Relaxed structures from a DFT study of CC(O)CCO adsorbed on Ir(100)

They can include metastable forms and reference structures, such as a clean host or a free molecule. Learned potentials proposed many of the starting structures, and made any amorphous part.

A slab (C4Ir80O2), relaxed in rev-vdW-DF2 with the first 48 atoms held:
86
Lattice="10.9144 0 0 0 10.9144 0 0 0 25" pbc="T T F"
Ir 0 0 6
Ir 2.729 0 6
Ir 5.457 0 6
Ir 8.186 0 6
Ir 0 2.729 6
Ir 2.729 2.729 6
Ir 5.457 2.729 6
Ir 8.186 2.729 6
Ir 0 5.457 6
Ir 2.729 5.457 6
Ir 5.457 5.457 6
Ir 8.186 5.457 6
Ir 0 8.186 6
Ir 2.729 8.186 6
Ir 5.457 8.186 6
Ir 8.186 8.186 6
Ir 1.364 1.364 7.929
Ir 4.093 1.364 7.929
Ir 6.822 1.364 7.929
Ir 9.55 1.364 7.929
Ir 1.364 4.093 7.929
Ir 4.093 4.093 7.929
Ir 6.822 4.093 7.929
Ir 9.55 4.093 7.929
Ir 1.364 6.822 7.929
Ir 4.093 6.822 7.929
Ir 6.822 6.822 7.929
Ir 9.55 6.822 7.929
Ir 1.364 9.55 7.929
Ir 4.093 9.55 7.929
Ir 6.822 9.55 7.929
Ir 9.55 9.55 7.929
Ir 0 0 9.859
Ir 2.729 0 9.859
Ir 5.457 0 9.859
Ir 8.186 0 9.859
Ir 0 2.729 9.859
Ir 2.729 2.729 9.859
Ir 5.457 2.729 9.859
Ir 8.186 2.729 9.859
Ir 0 5.457 9.859
Ir 2.729 5.457 9.859
Ir 5.457 5.457 9.859
Ir 8.186 5.457 9.859
Ir 0 8.186 9.859
Ir 2.729 8.186 9.859
Ir 5.457 8.186 9.859
Ir 8.186 8.186 9.859
Ir 1.354 1.37 11.798
Ir 4.086 1.385 11.803
Ir 6.823 1.382 11.809
Ir 9.548 1.363 11.818
Ir 1.359 4.106 11.805
Ir 4.101 4.098 11.829
Ir 6.825 4.099 11.822
Ir 9.543 4.095 11.814
Ir 1.363 6.827 11.814
Ir 4.095 6.816 11.824
Ir 6.824 6.812 11.815
Ir 9.551 6.829 11.82
Ir 1.371 9.541 11.83
Ir 6.828 9.524 11.814
Ir 9.556 9.546 11.828
Ir 4.092 9.551 11.808
Ir 0.011 0.007 13.632
Ir 5.53 0.018 13.632
Ir 8.194 0.001 13.625
Ir 8.184 2.73 13.643
Ir 10.907 2.736 13.631
Ir 2.688 2.762 13.627
Ir 2.719 5.459 13.637
Ir 8.184 5.454 13.639
Ir 10.911 5.457 13.637
Ir 0.011 8.182 13.644
Ir 8.18 8.178 13.643
Ir 2.698 0.076 13.695
Ir 5.403 2.683 13.738
Ir 5.464 5.446 13.65
Ir 2.721 8.205 13.773
Ir 5.469 8.189 13.762
C 4.098 8.827 14.99
C 4.144 0.314 15.145
C 4.592 1.684 15.508
C 4.142 9.973 16.002
O 4.781 2.217 16.567
O 4.177 9.876 17.202

A slab (C4Ir80O2), relaxed in rev-vdW-DF2 with the first 48 atoms held:
86
Lattice="10.9144 0 0 0 10.9144 0 0 0 25" pbc="T T F"
Ir 0 0 6
Ir 2.729 0 6
Ir 5.457 0 6
Ir 8.186 0 6
Ir 0 2.729 6
Ir 2.729 2.729 6
Ir 5.457 2.729 6
Ir 8.186 2.729 6
Ir 0 5.457 6
Ir 2.729 5.457 6
Ir 5.457 5.457 6
Ir 8.186 5.457 6
Ir 0 8.186 6
Ir 2.729 8.186 6
Ir 5.457 8.186 6
Ir 8.186 8.186 6
Ir 1.364 1.364 7.929
Ir 4.093 1.364 7.929
Ir 6.822 1.364 7.929
Ir 9.55 1.364 7.929
Ir 1.364 4.093 7.929
Ir 4.093 4.093 7.929
Ir 6.822 4.093 7.929
Ir 9.55 4.093 7.929
Ir 1.364 6.822 7.929
Ir 4.093 6.822 7.929
Ir 6.822 6.822 7.929
Ir 9.55 6.822 7.929
Ir 1.364 9.55 7.929
Ir 4.093 9.55 7.929
Ir 6.822 9.55 7.929
Ir 9.55 9.55 7.929
Ir 0 0 9.859
Ir 2.729 0 9.859
Ir 5.457 0 9.859
Ir 8.186 0 9.859
Ir 0 2.729 9.859
Ir 2.729 2.729 9.859
Ir 5.457 2.729 9.859
Ir 8.186 2.729 9.859
Ir 0 5.457 9.859
Ir 2.729 5.457 9.859
Ir 5.457 5.457 9.859
Ir 8.186 5.457 9.859
Ir 0 8.186 9.859
Ir 2.729 8.186 9.859
Ir 5.457 8.186 9.859
Ir 8.186 8.186 9.859
Ir 1.365 1.384 11.818
Ir 4.089 1.386 11.8
Ir 6.829 1.376 11.8
Ir 9.549 1.366 11.815
Ir 1.377 4.088 11.829
Ir 4.1 4.1 11.836
Ir 6.821 4.098 11.821
Ir 9.543 4.094 11.812
Ir 1.359 6.821 11.81
Ir 4.095 6.819 11.821
Ir 6.824 6.815 11.812
Ir 9.548 6.828 11.816
Ir 1.365 9.536 11.822
Ir 6.83 9.519 11.807
Ir 9.552 9.546 11.824
Ir 4.097 9.55 11.799
Ir 0.001 0.003 13.628
Ir 5.534 0.024 13.636
Ir 8.169 2.729 13.64
Ir 10.881 2.736 13.636
Ir 2.719 5.486 13.638
Ir 5.465 5.452 13.649
Ir 8.183 5.457 13.638
Ir 10.905 5.462 13.637
Ir 0.006 8.181 13.643
Ir 8.179 8.177 13.642
Ir 8.189 10.912 13.622
Ir 2.685 0.038 13.655
Ir 5.441 2.694 13.728
Ir 2.625 2.792 13.756
Ir 2.729 8.212 13.762
Ir 5.462 8.198 13.767
C 4.094 8.92 14.968
C 4.153 0.397 15.1
C 4.119 1.88 15.182
O 3.343 2.615 15.862
C 4.09 10.084 15.976
O 4.049 9.988 17.178

A slab (C4Ir80O2), relaxed in rev-vdW-DF2 with the first 48 atoms held:
86
Lattice="10.9144 0 0 0 10.9144 0 0 0 25" pbc="T T F"
Ir 0 0 6
Ir 2.729 0 6
Ir 5.457 0 6
Ir 8.186 0 6
Ir 0 2.729 6
Ir 2.729 2.729 6
Ir 5.457 2.729 6
Ir 8.186 2.729 6
Ir 0 5.457 6
Ir 2.729 5.457 6
Ir 5.457 5.457 6
Ir 8.186 5.457 6
Ir 0 8.186 6
Ir 2.729 8.186 6
Ir 5.457 8.186 6
Ir 8.186 8.186 6
Ir 1.364 1.364 7.929
Ir 4.093 1.364 7.929
Ir 6.822 1.364 7.929
Ir 9.55 1.364 7.929
Ir 1.364 4.093 7.929
Ir 4.093 4.093 7.929
Ir 6.822 4.093 7.929
Ir 9.55 4.093 7.929
Ir 1.364 6.822 7.929
Ir 4.093 6.822 7.929
Ir 6.822 6.822 7.929
Ir 9.55 6.822 7.929
Ir 1.364 9.55 7.929
Ir 4.093 9.55 7.929
Ir 6.822 9.55 7.929
Ir 9.55 9.55 7.929
Ir 0 0 9.859
Ir 2.729 0 9.859
Ir 5.457 0 9.859
Ir 8.186 0 9.859
Ir 0 2.729 9.859
Ir 2.729 2.729 9.859
Ir 5.457 2.729 9.859
Ir 8.186 2.729 9.859
Ir 0 5.457 9.859
Ir 2.729 5.457 9.859
Ir 5.457 5.457 9.859
Ir 8.186 5.457 9.859
Ir 0 8.186 9.859
Ir 2.729 8.186 9.859
Ir 5.457 8.186 9.859
Ir 8.186 8.186 9.859
Ir 1.358 1.365 11.806
Ir 4.093 1.356 11.818
Ir 6.828 1.365 11.806
Ir 9.55 1.372 11.82
Ir 1.38 4.093 11.842
Ir 4.093 4.094 11.834
Ir 6.806 4.093 11.842
Ir 9.55 4.093 11.828
Ir 1.364 6.819 11.811
Ir 4.093 6.829 11.818
Ir 6.822 6.819 11.811
Ir 9.55 6.817 11.815
Ir 1.356 9.554 11.803
Ir 4.093 9.556 11.806
Ir 6.83 9.554 11.803
Ir 9.55 9.551 11.812
Ir 0.005 2.723 13.641
Ir 8.181 2.723 13.641
Ir 8.192 5.465 13.64
Ir 10.908 5.465 13.64
Ir -0.001 8.19 13.634
Ir 2.723 8.208 13.624
Ir 5.463 8.208 13.624
Ir 8.187 8.19 13.634
Ir 2.721 10.895 13.631
Ir 5.465 10.895 13.631
Ir 8.187 10.91 13.635
Ir 10.913 10.91 13.635
Ir 2.684 5.51 13.718
Ir 5.502 5.51 13.718
Ir 2.683 2.703 13.758
Ir 5.503 2.703 13.758
C 4.093 3.06 15.015
C 4.093 5.44 15.302
C 4.093 4.1 16.07
C 4.094 6.57 16.078
O 4.095 7.384 16.896
O 4.092 3.965 17.269

A slab (C4Ir80O2), relaxed in rev-vdW-DF2 with the first 48 atoms held:
86
Lattice="10.9144 0 0 0 10.9144 0 0 0 25" pbc="T T F"
Ir 0 0 6
Ir 2.729 0 6
Ir 5.457 0 6
Ir 8.186 0 6
Ir 0 2.729 6
Ir 2.729 2.729 6
Ir 5.457 2.729 6
Ir 8.186 2.729 6
Ir 0 5.457 6
Ir 2.729 5.457 6
Ir 5.457 5.457 6
Ir 8.186 5.457 6
Ir 0 8.186 6
Ir 2.729 8.186 6
Ir 5.457 8.186 6
Ir 8.186 8.186 6
Ir 1.364 1.364 7.929
Ir 4.093 1.364 7.929
Ir 6.822 1.364 7.929
Ir 9.55 1.364 7.929
Ir 1.364 4.093 7.929
Ir 4.093 4.093 7.929
Ir 6.822 4.093 7.929
Ir 9.55 4.093 7.929
Ir 1.364 6.822 7.929
Ir 4.093 6.822 7.929
Ir 6.822 6.822 7.929
Ir 9.55 6.822 7.929
Ir 1.364 9.55 7.929
Ir 4.093 9.55 7.929
Ir 6.822 9.55 7.929
Ir 9.55 9.55 7.929
Ir 0 0 9.859
Ir 2.729 0 9.859
Ir 5.457 0 9.859
Ir 8.186 0 9.859
Ir 0 2.729 9.859
Ir 2.729 2.729 9.859
Ir 5.457 2.729 9.859
Ir 8.186 2.729 9.859
Ir 0 5.457 9.859
Ir 2.729 5.457 9.859
Ir 5.457 5.457 9.859
Ir 8.186 5.457 9.859
Ir 0 8.186 9.859
Ir 2.729 8.186 9.859
Ir 5.457 8.186 9.859
Ir 8.186 8.186 9.859
Ir 1.363 1.361 11.804
Ir 4.095 1.374 11.833
Ir 6.829 1.365 11.808
Ir 9.552 1.359 11.81
Ir 1.358 4.101 11.792
Ir 4.101 4.088 11.818
Ir 6.814 4.08 11.82
Ir 9.547 4.098 11.801
Ir 1.358 6.826 11.803
Ir 4.093 6.816 11.817
Ir 6.827 6.822 11.805
Ir 9.55 6.832 11.817
Ir 1.376 9.549 11.833
Ir 4.088 9.549 11.825
Ir 6.812 9.542 11.832
Ir 9.553 9.549 11.824
Ir 0.004 0.006 13.634
Ir 8.202 0.008 13.633
Ir 8.212 2.737 13.631
Ir 10.912 2.736 13.624
Ir 2.688 2.759 13.617
Ir 2.717 5.441 13.628
Ir 5.463 5.46 13.631
Ir 8.19 5.455 13.633
Ir 10.913 5.453 13.63
Ir 0.007 8.18 13.638
Ir 8.184 8.179 13.641
Ir 2.658 0.045 13.737
Ir 5.544 0.023 13.748
Ir 5.469 2.817 13.716
Ir 2.687 8.162 13.762
Ir 5.496 8.167 13.759
C 4.085 8.527 15.032
C 3.995 10.881 15.276
C 4.925 1.034 15.387
O 5.241 2.085 15.943
C 4.044 9.587 16.081
O 4.048 9.483 17.282

A slab (C4Ir80O2), relaxed in rev-vdW-DF2 with the first 48 atoms held:
86
Lattice="10.9144 0 0 0 10.9144 0 0 0 25" pbc="T T F"
Ir 0 0 6
Ir 2.729 0 6
Ir 5.457 0 6
Ir 8.186 0 6
Ir 0 2.729 6
Ir 2.729 2.729 6
Ir 5.457 2.729 6
Ir 8.186 2.729 6
Ir 0 5.457 6
Ir 2.729 5.457 6
Ir 5.457 5.457 6
Ir 8.186 5.457 6
Ir 0 8.186 6
Ir 2.729 8.186 6
Ir 5.457 8.186 6
Ir 8.186 8.186 6
Ir 1.364 1.364 7.929
Ir 4.093 1.364 7.929
Ir 6.822 1.364 7.929
Ir 9.55 1.364 7.929
Ir 1.364 4.093 7.929
Ir 4.093 4.093 7.929
Ir 6.822 4.093 7.929
Ir 9.55 4.093 7.929
Ir 1.364 6.822 7.929
Ir 4.093 6.822 7.929
Ir 6.822 6.822 7.929
Ir 9.55 6.822 7.929
Ir 1.364 9.55 7.929
Ir 4.093 9.55 7.929
Ir 6.822 9.55 7.929
Ir 9.55 9.55 7.929
Ir 0 0 9.859
Ir 2.729 0 9.859
Ir 5.457 0 9.859
Ir 8.186 0 9.859
Ir 0 2.729 9.859
Ir 2.729 2.729 9.859
Ir 5.457 2.729 9.859
Ir 8.186 2.729 9.859
Ir 0 5.457 9.859
Ir 2.729 5.457 9.859
Ir 5.457 5.457 9.859
Ir 8.186 5.457 9.859
Ir 0 8.186 9.859
Ir 2.729 8.186 9.859
Ir 5.457 8.186 9.859
Ir 8.186 8.186 9.859
Ir 1.374 1.368 11.802
Ir 4.094 1.367 11.806
Ir 6.816 1.368 11.799
Ir 9.552 1.367 11.808
Ir 1.369 4.096 11.806
Ir 4.093 4.102 11.819
Ir 6.815 4.093 11.802
Ir 9.551 4.087 11.818
Ir 1.347 6.821 11.848
Ir 4.093 6.822 11.828
Ir 6.833 6.823 11.834
Ir 9.546 6.822 11.835
Ir 1.367 9.548 11.809
Ir 4.096 9.546 11.814
Ir 6.823 9.547 11.809
Ir 9.549 9.555 11.824
Ir 2.736 0.009 13.63
Ir 5.458 0.006 13.631
Ir 8.172 0.023 13.625
Ir 10.912 0.03 13.631
Ir 0.008 2.712 13.63
Ir 2.73 2.725 13.633
Ir 5.457 2.724 13.632
Ir 8.178 2.707 13.628
Ir 2.725 5.451 13.64
Ir 5.464 5.451 13.637
Ir 2.745 8.197 13.639
Ir 5.463 8.192 13.637
Ir 8.136 5.428 13.748
Ir 8.132 8.233 13.74
Ir 0.047 5.43 13.767
Ir 0.081 8.244 13.762
C 9.537 5.748 15.023
C 9.457 8.108 15.277
C 10.408 9.081 15.678
C 9.45 6.795 16.073
O 10.897 9.698 16.567
O 9.384 6.69 17.27
